First-principles data

When electrons in K2SO4 (No. 62) is calculated with r2SCAN with spin–orbit coupling, the peak relaxation-time-normalized power factor at 300 K is 3.0 ×10¹⁰ W/(m K² s), the peak relaxation-time-normalized power factor at 600 K is 8.4 ×10¹⁰ W/(m K² s) and the peak relaxation-time-normalized power factor at 900 K is 15 ×10¹⁰ W/(m K² s).